First-principles data

Ni$_2$SnAs in Pmmn, No. 59, Sn-site Cd, 1 out of 8 | GGA-PBEsol | substitution energy: 0.59 eV